compound & symmetry & system & functional & remark & result \\
\hline
WMoTe$_{4}$ & Pmn2$_{1}$, orthorhombic & - & r2SCAN & - & DOS near E$_{F}$ (about ±0.4 eV) 0.284 states/eV per atom \\
CuPt-ordered InGaAs$_{2}$ & - & P incorporated on the As sublattice (P$_{\mathrm{As}}$) (next to 1 Ga and 3 In), on 1 of 14 sublattice sites & PBE & doubtful: it includes the strain energy of another functional's geometry & substitutional energy -0.11 eV \\
CsGaRe2O6 & P4/mmm & Sb substituting for Re, 1 in 6 & PBEsol & - & a-axis lattice constant 6.006 Å; lattice parameter c 3.835 Å; average distance from the dopant site to its 6 nearest neighbors 2.225 Å; atomic volume change ΔΩ/Ω$_{0}$ 4.699 % \\
IrCo$_{2}$ & Immm, orthorhombic & (100) surface, film thickness 6.4 Å & PBEsol & doubtful & DOS near E$_{F}$ (about ±0.2 eV) 2.116 states/eV per atom \\